* chalcopyrite BeSiAs2 (I-42d), Li on Be's site, in the growth that favours it most: r2SCAN with HSE06 band edges formation energy with Fermi level in mid gap 0.62 eV
* (001)-oriented SiO2 surface (P-1, no. 2), top layer O, then Si: r2SCAN outer atoms move out from slab middle (O) 0.08 Å
* (001)-oriented Hf2Pd2InSb surface (I-42d, no. 122), top layer 2 Pd, then Hf2InSb, from the bulk band edges: r2SCAN electron affinity 3.82 eV
* Sr2MgAs2 (Cmc21), C on As's site, site 4a at 0 0.17 0.73: r2SCAN+rVV10 with HSE06 band edges emission width at 300 K (electron capture at charge 0) 0.35 eV
* wurtzite GaN (P63mc, no. 186), nearest-neighbor Fe_Ga–F_i pair: HSE06 (remark: Fe_Ga–F_i can rearrange into a lower defect) net spin moment (charge 0) 4 μB, net spin moment (charge -1) 5 μB
* ZnAs2O4 (P21/c, no. 14), As_i: HSE06 transition level above valence band (+3/+1) 1.42 eV, transition level below conduction band (+3/+1) 3.43 eV, transition level above valence band (+1/-1) 2.76 eV, transition level below conduction band (+1/-1) 2.09 eV
* (100)-oriented CaAsO3 surface (P-1, no. 2), top layer 2 O, then O, from the bulk band edges: r2SCAN ionization potential 6.44 eV
* (001)-oriented Ce3Ni2B2N3 surface (I4/mmm, no. 139), top layer CeN, then N: r2SCAN work function 1.70 eV